Within rev-vdW-DF2, the reaction cyclo[C(C(C)(CH2))CCHC(CH2)CHCH]* → cyclo[C(C(C)(CH2))CCC(CH2)CHCH]* + H* on Ru(10-15) (remark: not checked against measurements) is found to have a reaction energy (each species adsorbed separately) of -0.21 eV.
Within RPBE//rev-vdW-DF2, the reaction Ti(N(CH3)2)2Cl* → Ti(N(CH3)2)Cl* + N(CH3)2* on Al-terminated γ-TiAl(110) (remark: this method puts whole depositions too far uphill; may include the slab's own magnetism) is found to have a reaction energy (each species adsorbed separately) of 0.09 eV.
Within optB88-vdW//rev-vdW-DF2, the decomposition of surface-bound SiH$_2$F$_2$ to surface-bound SiHF$_2$ and hydrogen adatom on W(110) (remark: not checked against measurements) is found to have a reaction energy (each species adsorbed separately) of -0.14 eV.
The reaction O-H* + Mo(cht)(CO)3 → O-Mo(CO)3(cht·H)* (Mo(cht)(CO)3 = tricarbonyl(cycloheptatriene)molybdenum) on amorphous TiO$_2$ film surface with an areal OH density of 4.1/nm² (supercell area of 1.46 nm²) was studied in r²SCAN+rVV10 (remark: not checked against measurements; one patch of a glass that a learned potential made), where its reaction energy (from the separated reactants to the adsorbed products) equals -1.00 eV.
Within RPBE//rev-vdW-DF2, the reaction SiCl* + H* → HCl* + Si* on Si-terminated CoSi2(111) (remark: not checked against measurements) is found to have a reaction energy (each species adsorbed separately) of 1.30 eV.
scission of surface-bound Al(CH2CHCH2)Cl2 into surface-bound AlCl2 and CH2CHCH2 on the Al/Ni termination of NiAl(110) was studied in optB88-vdW//rev-vdW-DF2 (remark: this method puts whole depositions too far uphill), where its reaction energy (each species adsorbed separately) equals 0.26 eV.
Within r²SCAN+rVV10, the reaction Mo(NMe2)4 → Mo(NMe2)3* + NMe2* (with further changes of bonds; Mo(NMe2)4 = tetrakis(dimethylamido)molybdenum) on wz-CoO(0001) with 5.7 bridging OH nm⁻², as a model of the native oxide on cobalt (supercell area of 1.40 nm²) (remark: not checked against measurements; other bonds change too) is found to have a reaction energy (from the separated reactants to the adsorbed products) of -2.25 eV.
Within rev-vdW-DF2//r²SCAN+rVV10, the reaction O-H* + HfCp2Cl2 → O-Hf(C5H5)2Cl* + HCl (HfCp2Cl2 = dichlorobis(cyclopentadienyl)hafnium) at a full inhibitor layer of aniline (bound by aniline + OH* → C6H6N* + H2O; 4.2 per nm²), less one molecule per cell, on amorphous HfO$_2$ film surface with an areal OH density of 6.7/nm² (supercell area of 1.19 nm²) (remark: not checked against measurements; a surface atom is drawn up, over an unknown barrier; one patch of a glass that a learned potential made) is found to have a reaction energy (from the separated reactants to the separated products) of 1.61 eV.
The reaction PhSH → S* + C6H5* + H* (in which further bonds part too; PhSH = benzenethiol) on bare Mo(110) (1.12 nm² cell) was studied in r²SCAN+rVV10 (remark: not checked against measurements; other bonds change too), where its reaction energy (from the separated reactants to the adsorbed products) equals -6.56 eV.
the dissociation of adsorbed SiBr$_2$ into adsorbed SiBr and adsorbed Br on the Si-terminated (021) surface of C49-TiSi$_2$ (indexed with a < c < b) was studied in optB88-vdW//rev-vdW-DF2 (remark: not checked against measurements), where its reaction energy (each species adsorbed separately) equals -0.70 eV.
Within r²SCAN+rVV10, the reaction N-H* + Si2Cl6 → N-Si(SiCl3)Cl2* + HCl on amorphous Si3N4 with 4.3 NH2 and 4.3 NH per nm² (1.16 nm² cell) (remark: not checked against measurements; its edge-sharing tetrahedra may be unusually reactive; one patch of a glass that a learned potential made; the adsorbed by-product has given its proton to another atom; the slab has a lower form) is found to have a reaction energy (from the separated reactants to the adsorbed products) of -1.23 eV and a desorption energy of the gaseous product of 0.90 eV.
CH$_3$N(C)CH$_2$CH$_2$NC* → CH$_3$N(C)CH$_2$CHNC* + H* on Al/Co-terminated CoAl(110) was studied in RPBE//rev-vdW-DF2 (remark: not checked against measurements), where its reaction energy (each species adsorbed separately) equals 0.21 eV.
the reaction SiCl2OCH(CH2N(CH3)2)(CH3)* → SiClOCH(CH2N(CH3)2)(CH3)* + Cl* on Ni/Si-terminated NiSi(010) (axes b < a < c) was studied in optB88-vdW//rev-vdW-DF2 (remark: not checked against measurements; the surface itself rearranges), where its reaction energy (each species adsorbed separately) equals -0.18 eV.
Within optB88-vdW//r²SCAN+rVV10, the reaction O-H* + RuCpEt(CO)2 → O-Ru(C5H5)(CO)2* + C2H6 (RuCpEt(CO)2 = dicarbonyl(cyclopentadienyl)(ethyl)ruthenium) on TiN(111) + 1 ML O (next-layer N sites) + 1/3 ML H (on O) (supercell area of 0.93 nm²) (remark: not checked against measurements) is found to have a reaction energy (from the separated reactants to the separated products) of -1.06 eV.
The etch step (*F)2(*O)2(*OH)GaF → the surface without it + GaF3(g) (GaF3 leaving; once the site has reacted with 3 HF) on uncovered amorphous InGaZnO$_4$ surface (cell area 1.16 nm²) was studied in rev-vdW-DF2//r²SCAN+rVV10 (remark: not checked against measurements; one patch of a glass that a learned potential made; other bonds change too), where its reaction energy (to the separated products) equals 2.57 eV.
The etch step (*Si)SiCl3 + Cl2(g) → *SiCl + SiCl4(g) (Cl2 breaking the last Si-Si back bond; once the site has reacted with 2 HCl) on Si(100)-(2×1):H with one H on each dimer atom (cell area 1.18 nm²) was studied in r²SCAN+rVV10 (remark: not checked against measurements; a ligand bridges two atoms, which the equation doesn't show; other bonds change too), where its reaction energy (from the separated reactants to the separated products) equals -1.25 eV.